Calculated properties

Formula & Space group & Case & Method & Remark & Result \\
\hline
RuO$_{4}$ on an a-HfO$_{2}$ slab with a surface density of 6.7 F per nm² & - & non-dissociative adsorption, θ = 0.84 nm⁻² & r2SCAN+rVV10 & not checked against measurements; the gap nearly closes, so it's sensitive to the cell and method; one small patch, and a learned potential made the glass; the surface is metastable, as it has a lower form & E$_{slab}$+ads − E$_{slab}$ − E$_{ads}$,free -1.06 eV \\
4H-carborundum & P6$_{3}$mc & phosphorus at the silicon position adjacent to phosphorus at the carbon position (PSi–PC), 4H polytype, charge +1, spin 1/2, on the hexagonal site of C and the quasi-cubic site of Si, about Cs symmetry, nucleus: Si with 4 C at 1.88 to 1.89 Å, 2.77 Å from the atom with the most spin, mean of 2 alike & DD-PBE0 on HSE06 geometries & this charge is never the stable one & spin-up minus spin-down electron count in the atom's Voronoi cell 0.044 electrons \\
β-Si3N4(0001) with 6.0 NH2 and 6.0 NH per nm² & - & band of the skeletal bend at C bonded to three C and Ru (the higher in wavenumber of 2 such; one mode per cell) at the reacting site after the step N-H* + Ru(EtCp)(dmpd) → N-Ru(EtCp)* + Hdmpd (dmpd = 2,4-dimethylpentadienyl), 1.5 nm² cell & rev-vdW-DF2 & not checked against measurements; the product may have lower forms & I$_{IR}$ per cell (E ⊥ surface) 1.7 km/mol \\
bare α-Al2O3(1-102) & - & surface Al atom (bonded to 5 O, and to O of the adsorbate; 0.2 Å below the adsorbate-free surface's top heavy atom; Al-O 1.78 to 2.03 Å, Al-adsorbate O 1.81 Å) beside reacted acetylacetone (enol) (split into C5H7O2 (on Al) and H (on O)), coverage 0.82 per nm² & r2SCAN ΔSCF on r2SCAN+rVV10 geometries & its calibration, in a metal, may not carry over; other products may be lower & Al 2p3/2 core-level binding energy (CLBE, from the surface's pre-adsorption vacuum level, aligned to one measured peak) 79.49 eV \\
ruthenium metal (Ru) & P6$_{3}$/mmc & solute Mn on the (0001) surface, unreconstructed vicinal (01$\bar{1}$9), close-packed A step (square microfacet), alternating A/B steps, avg. terrace width 10.5 Å, substitution site: top-layer Ru at mid-terrace, 1 Mn/8.1 Å of step & r2SCAN+rVV10 on rescaled PBEsol geometries & this functional magnetizes the slab & μ(Mn) 3.8 Bohr magnetons \\
amorphous SiO2 with 4.1 Si-CH3 per nm² & - & band of the rock of CH3 bonded to Si (mixed with the motion of the slab's own bonds; the higher in wavenumber of 2 such; 10 modes per cell), simulation cell of 1.5 nm² & DFT-PBEsol & not checked against measurements; one small patch, and a learned potential made the glass; less sure, as it couples to atoms that were held & I$_{IR}$ per cell (E ⊥ surface) 150 km/mol \\
CH$_{3}$CC–H bond-breaking step CH$_{3}$CCH* → CH$_{3}$CC* + H* on Al-terminated D023-ZrAl$_{3}$(110) & - & - & r2SCAN+rVV10//rev-vdW-DF2 & not checked against measurements & Δ$_{r}$E for separately adsorbed species 0.97 eV \\
elemental silicon (Si) & - & substitutional tellurium dopant adjacent to a substitutional tin dopant (TeSi–SnSi), ground-state configuration in each charge state & DFT-HSE06 & - & (2+/+) double donor level above the valence band 0.76 eV; pressure coefficient of the energy separation from the VBM up to the (+2/+1) level -9 meV/GPa; shift per unit pressure of the (+2/+1) trap depth measured from the conduction band edge, E$_{C}$ − E$_{T}$ -9 meV/GPa \\
amorphous Ga-Zn oxide (Ga:Zn = 1:2) & - & O atom (bonded to 1 Ga and 3 Zn at 1.92 to 2.13 Å), defect-free, quenched sample 5 & r2SCAN with semicore states & such values missed their lab check; a learned potential made the glass & nuclear quadrupole coupling constant C_Q of ¹⁷O 3.02 MHz \\
H-Ge(110) surface with each top Ge atom singly terminated & - & etch step (*Ge)(*GeH)Ge(OH)2 + H2O(g) + H2O(g) → (*GeH)Ge(OH)3 + *GeH + H2O(g) (H2O breaking the Ge-Ge back bond, with a second H2O as the proton's relay; once the site has reacted with 1 H2O), in-plane cell area of 1.36 nm² & HSE06-D3(BJ)//r2SCAN+rVV10 with a ωB97M-V cluster correction & not checked against measurements & total binding energy of the two coadsorbed reactants relative to the free molecules and surface (negative if bound) -0.97 eV; overall reaction energy (isolated reactants to isolated products) -0.45 eV; ΔE (separated reactants → adsorbed products) -0.67 eV; energy required to desorb the volatile reaction product 0.22 eV \\
step CH$_{3}$CH$_{2}$OH* → CH$_{3}$CHOH* + H* on hfac-precovered Ir(111) (1.9 hfac/nm²) & - & 1.61 nm² cell, hfac: hexafluoroacetylacetonate & harmonic transition-state theory on RPBE//rev-vdW-DF2 & the barrier may be too high, as the path starts above the reactants' lowest state; the reactant is unbound in this method, so this means little & log10(k$_{f}$/s⁻¹) at 200 °C 6.6; log10(k$_{f}$/s⁻¹) at 300 °C 7.8; log10(k$_{f}$/s⁻¹) at 400 °C 8.6 \\
titanium mononitride (TiN) & Fm$\bar{3}$m & ordered alloy with B on 1 of 8 N sites, neutral Ti8N7B cell of symmetry Fm-3m, in tension along [100], other stresses relaxed & DFT-r2SCAN & - & d$_{min}$(Ti–N) at peak stress (neighbor pairs of the unstrained lattice) 2.05 Å; d$_{max}$(Ti–N) at peak stress over pairs that are neighbors at zero strain 2.66 Å; d$_{min}$(Ti–B) at peak stress (neighbor pairs of the unstrained lattice) 2.12 Å; d$_{max}$(Ti–B) at peak stress over pairs that are neighbors at zero strain 2.24 Å \\
the reaction Cu(P(CH3)3)Cp(g) + 2 [AlH(CH3)2]2(g) → CuAl(s) + Al(CH3)2Cp(g) + 2 Al(CH3)3(g) + P(CH3)3(g) + 2 H2(g) & - & - & CCSD(T) with measured sublimation enthalpies and rev-vdW-DF2's formation energy of the solid & - & enthalpy of reaction at 298 K 0.82 eV \\
amorphous In-Ga-O with In:Ga = 2:1 & - & O atom (bonded to 2 In and 1 Ga; 3.09 Å from the defect) at interstitial H (charge +1; as a hydroxyl; nearest metals Ga at 2.4 Å, In at 2.6 Å, Ga at 2.9 Å, In at 2.9 Å and In at 3.1 Å) & DFT-r2SCAN & such values missed their lab check; a learned potential made the glass & nuclear quadrupole coupling constant C_Q of ¹⁷O 5.19 MHz; electric field gradient asymmetry parameter 0.33 \\
bare Mo(110) & - & band of the symmetric C-H stretch of CH3 bonded to Si (one mode per cell) at the reacting site before the step F* + SiMe3* → SiMe3F (earlier: SiMe3F dissociates at its bond to F), 1.1 nm² cell & r2SCAN+rVV10 & such values missed their lab check in r2SCAN+rVV10 & harmonic wavenumber 2994 cm⁻¹; band position with Morse anharmonic correction 2865 cm⁻¹; harmonic freq. (deuterated, H → D) 2150 cm⁻¹ \\
bare (010) β-Ga$_{2}$O$_{3}$ & - & surface Ga atom (bonded to 4 O; 1.8 Å below the adsorbate-free surface's top heavy atom) beside reacted Si2Cl6 (split into Cl4Si2 (on O) and 2 × Cl (on Ga)), coverage 0.73 × 10¹⁴ cm⁻² & r2SCAN ΔSCF on r2SCAN+rVV10 geometries & its lab check passed, but had no case like this; the surface is metastable, as it has a lower form; its calibration, in a metal, may not carry over; other products may be lower & Ga 2p3/2 core-level binding energy (CLBE, from the surface's pre-adsorption vacuum level, aligned to one measured peak) 1123.98 eV \\
lone aluminum adatom at a B step on Al(111) whose edge has silver in every second site & - & - & DFT-PBEsol & the same calculation in r2SCAN+rVV10 missed its lab check on barriers; the adatom is metastable, as it's lower once it enters or rearranges the surface; the added element's arrangement is assumed & terrace migration energy for hopping, upper terrace 0.134 eV; barrier to adatom hopping along the ascending step edge, on the lower terrace side 0.397 eV; downhill hopping barrier across the step, from the upper edge 0.341 eV; Schwoebel barrier for hopping over the step edge (descent saddle less terrace saddle) 0.207 eV; step-descent barrier by exchange, from the upper step edge 0.267 eV; Ehrlich–Schwoebel barrier for exchange (step-descent saddle energy minus terrace saddle energy) 0.133 eV \\
non-crystalline InGaZnO$_{4}$ formed by cooling at 3 kelvin per picosecond & - & pristine & LAK on r2SCAN geometries & such values missed their lab check; a learned potential made the glass & ¹⁷O ⟨abs(C_Q)⟩ (mean over 8 quenched cells) 3.41 MHz; lowest per-sample mean magnitude of the ¹⁷O nuclear quadrupole coupling constant C_Q across 8 quenched samples 3.12 MHz; average magnitude of the ¹⁷O quadrupole coupling constant C_Q, highest of 8 melt-quenched structures 3.59 MHz; 1σ spread of the average magnitude of the ¹⁷O nuclear quadrupole coupling constant (C_Q) over 8 quenched structures 0.14 MHz; mean size of the quadrupole coupling C_Q of ⁶⁷Zn, mean over 8 quenched samples 22.0 MHz; minimum mean magnitude of the ⁶⁷Zn nuclear quadrupole coupling constant C_Q over 8 quenched samples 20.9 MHz \\
AlN & P63mc & cleavage through a sheet of Se on N sites in the (10-10) plane, wurtzite structure, 1.62 Se per nm² or 1 per 4 primitive cells of the plane, neutral cell, cut between atomic planes 1.79 Å apart, with Al and N outermost on both sides & DFT-r2SCAN & - & maximum local magnetic moment at large rigid separation 0.05 Bohr magnetons \\
amorphous In-Ga-Zn oxide (In:Ga:Zn = 4:2:3) & - & Ga atom (bonded to 4 O; 3.54 Å from the defect) at an O vacancy holding one H (charge -1; as H on metal; the missing O was bonded to 2 In and 2 Zn; nearest metals In at 1.7 Å, In at 2.1 Å, Zn at 2.3 Å, Zn at 2.3 Å and In at 3.2 Å) & DFT-r2SCAN & not checked against measurements; a learned potential made the glass; metals trap two of the electrons, and in HSE06 such forms are almost never as stable as charge +1; without the cell's charged background, about 0.2 eV higher per unit of positive charge; with the core hole its sign may differ & Ga 1s BE shift (initial state only) vs. mean Ga BE of the defect-free film 0.11 eV; initial-state chemical shift of the Ga 1s XPS binding energy from the same atom's defect-free value 0.05 eV \\
table salt (NaCl) & Fm$\bar{3}$m & under (110)[1$\bar{1}$0] shear, all other stress components relaxed & DFT-r2SCAN & not checked against measurements; approximate; only a few wavevectors were tested & ideal strength (true stress, limited by phonon instability) 2.68 GPa; engineering shear strain γ at first instability 14.2 % \\
H interstitial near the interface between Al$_{2}$O$_{3}$ and In-terminated InAs(001) & - & 4.5 Å into the amorphous Al2O3 from interface 2, the lower cation-terminated (001) face of InAs against Al2O3, bonded to 1 O at charge +1, bonded to 2 Al at charge -1, Fermi level at the VBM of InAs, against H2 molecules & DFT-HSE06 & one site in one model; includes a wider rearrangement of the stack; not converged with the cell's size; not checked against measurements & ΔE$_{f}$, charge state +1 -1.46 eV \\
moly disilicide (MoSi$_{2}$) & I4/mmm & diffusion of interstitial oxygen, in the (001) plane, along the fastest direction, H$_{2}$O and H$_{2}$ at 1 bar each, hypothetical dilute solid solution with no compound phases & PBEsol + harmonic transition-state theory on rescaled r2SCAN geometries and vibrations & not checked against measurements & log10 permeability in atoms/(m·s) at 100 °C -37.4; log10 permeability in atoms/(m·s) at 400 °C -11.5; log10 permeability in atoms/(m·s) at 800 °C 0.7 \\
subsurface interstitial F under the Si-terminated NiSi2(111) surface & - & the most weakly bound atom of an adsorbed layer of 5.9 F atoms/nm² (3 per cell), with the others left on the surface, most stable site 2.58 to 5.16 Å deep & rev-vdW-DF2 & - & maximum host displacement Δr$_{max}$ due to all F atoms in the cell 0.19 Å; lattice distortion energy of the host per cell, induced by all F atoms together 0.24 eV \\
luzonite Ga$_{0.75}$Al$_{0.25}$As & - & bismuth at the gallium position (BiGa), alloy with ordered site occupancies & r2SCAN with HSE06 band edges & such peaks were too low in GaN & PL peak position for radiative electron capture by the +1 charge state 0.76 eV \\
gallium(III) nitride (GaN) & - & nitrogen monovacancy adjacent to manganese at the gallium position (VN–MnGa), charge +3, spin 2, about Cs symmetry, nucleus: N with 1 Mn at 1.91 Å and 3 Ga at 1.97 to 1.99 Å, 1.91 Å from the atom with the most spin & DFT-HSE06 & - & local p-channel spin population (PAW-sphere projection) -0.074 electrons \\
amorphous TiSi with one Ti atom replaced by Bi & - & avg. over sites & RPBE on r2SCAN geometries & not checked against measurements; a learned potential made the glass; some hops end in hardly any well; some hops differ from the host atom's; only 2 sites gave a value; sites were chosen for an easy hop of the host's atom & vacancy-hop activation energy relative to Ti self-diffusion (migration barrier difference minus binding energy) -0.58 eV \\
amorphous Ga-Zn-O with Ga:Zn = 1:5 & - & O atom (neighbours Zn at 1.96 Å (which has 4 O), Zn at 1.97 Å (3 O), Zn at 2.05 Å (4 O), Zn at 2.09 Å (4 O); 2.95 Å from the defect) at an O vacancy (charge 0; the missing O was bonded to 2 Ga and 1 Zn; nearest metals Ga at 1.6 Å, Ga at 1.8 Å, Zn at 2.5 Å, Zn at 3.0 Å and Zn at 3.4 Å) & DFT-r2SCAN & not checked against measurements; a learned potential made the glass; with the core hole its sign may differ & O 1s BE shift (initial state only) vs. mean O BE of the defect-free film 0.37 eV; initial-state chemical shift of the O 1s XPS binding energy from the same atom's defect-free value 0.41 eV \\
magnesia (MgO) & - & hafnium at the magnesium position (HfMg), q = +1, 1 unpaired spin, defect density 1e20 cm⁻³, without phonon-carrier scattering & r2SCAN + T-matrix and Boltzmann transport & this method missed its lab check on dopants that give free carriers; the defect's scattering is probably a little low; leaves out scattering by the defect's spin or reorientation & mean inverse phonon lifetime at 2 THz from defect-induced force-constant changes alone 1.5 ns⁻¹; mean inverse phonon lifetime at 3 THz from defect-induced force-constant changes alone 9.7 ns⁻¹; mean inverse phonon lifetime at 4 THz from defect-induced force-constant changes alone 37 ns⁻¹; mean inverse phonon lifetime at 6 THz from defect-induced force-constant changes alone 68 ns⁻¹; mean inverse phonon lifetime at 8 THz from defect-induced force-constant changes alone 75 ns⁻¹; mean inverse phonon lifetime at 12 THz from defect-induced force-constant changes alone 160 ns⁻¹ \\
gas-phase dissociative electron attachment e⁻ + GaCl$_{2}$(hfac) → GaCl$_{2}$ + hfac⁻ & - & hfac: hexafluoroacetylacetonato & r2SCAN-D4//ωB97X-D3(BJ) & not checked against measurements & thermochemical threshold at 0 K 0.31 eV \\
Al(CH$_{3}$)$_{2}$Cl(ad) → Al(CH$_{3}$)$_{2}$(ad) + Cl(ad) on Al/Sc-terminated Al$_{3}$Sc(111) precovered with 16.4 × 10¹⁴ Al atoms/cm² & - & A = 1.16 nm² & harmonic transition-state theory on rev-vdW-DF2 & this method missed its lab check on clean surfaces' barriers; the surface itself rearranges; may be too fast, as any rise to the separated fragments isn't counted & log10 of the reaction probability per incident gas molecule at 300 °C 0.0 \\
O$_{3}$/fluorinated hexagonal La$_{2}$O$_{3}$(0001), 15.0 nm⁻² F & - & non-dissociative adsorption, θ = 0.83 nm⁻² & r2SCAN+rVV10 & one of several forms of this termination; the surface is metastable, as it has a lower form; a bond of the surface opens & shortest adsorbate–surface O–La distance 2.52 Å; largest O-O bond length change, adsorbed minus free molecule 0.195 Å \\